Li8SO3 (space group Pm-3m) was studied in DFT (PBEsol), where its calculated electronic band gap equals 3.24 eV. Within PBE+D3(BJ), the (111) facet of L12 MgAg3 (4.8 Å film) (remark: doubtful: the k-mesh, or the interpolation on it, may be too coarse) is found to have an electronic DOS in a window of about ±0.2 eV centered on the Fermi energy of 0.346 states/eV per atom.